First-principles data

α-quartz SiO₂(0001) with a geminal silanol surface concentration of 9.7 × 10¹⁴ cm⁻², C atom (in C11H25HfN3; bonded to 3 H and N; 3.0 Å above the adsorbate-free surface's top heavy atom; one of 5 alike) of reacted HfCp(NMe2)3 (turned into C11H25HfN3 (with H2 from the slab, on O)), coverage 0.70 per nm² by PBEsol ΔSCF on r2SCAN+rVV10 geometries (remark: its lab check passed, but had no case like this; other products may be lower) => C 1s core-electron binding energy (CEBE) from the adsorbate-free substrate's vacuum level on a scale anchored to one measured line 291.74 eV